Computed values

Crystal  Space group  Functional  Remark  ΔH_mix relative to CaHfTe3 (Pnma) and CaZrTe3 (Pnma) [meV/atom]
Ca4HfZr3Te12  P-1  DFT-HSE06  doubtful: it includes the strain energy of another functional's geometry  -0.125